DFT results

Formula & Symmetry & System & Theory & Result \\
\hline
LiLuNiGe & F-43m & on the lattice of LiLuNiSi & DFT (PBEsol) & me* 0.59 m_e \\
trigonal ordered Pb₂MgSe₂.₅Te₀.₅ & P-3m1 & - & hybrid DFT (HSE06) & elastic Debye temperature θD 222.5 K \\